First-principles data

Q: What does the study of adsorption in BEEF-vdW (on RPBE's structures) give for the (10-12) face of Zr2TiC3 [P-3m1]?
A: The spread of the adsorption energy of H over BEEF-vdW's ensemble is 0.12 eV.

Q: What does the study of adsorption in BEEF-vdW (on RPBE's structures) give for the (0001) surface of Ti4VSi3 [P-31m] (slab: large)?
A: The spread of the adsorption energy of H over BEEF-vdW's ensemble is 0.09 eV, the spread of the adsorption energy of S over BEEF-vdW's ensemble is 0.10 eV and the spread of the adsorption energy of H less that of S over BEEF-vdW's ensemble is 0.10 eV.

Task: estimate the the study of adsorption in BEEF-vdW (on RPBE's structures) result for the (1 0 0) face of Zr6C2O [Pnnm] (slab: large).
Answer: spread of the adsorption energy of H over BEEF-vdW's ensemble 0.11 eV

Q: What does the study of adsorption in BEEF-vdW (on RPBE's structures) give for the (1 1 0) face of L21 Co2TiSn?
A: The spread of the adsorption energy of H over BEEF-vdW's ensemble is 0.06 eV, the spread of the adsorption energy of CH3 over BEEF-vdW's ensemble is 0.13 eV and the spread of the adsorption energy of H less that of CH3 over BEEF-vdW's ensemble is 0.08 eV.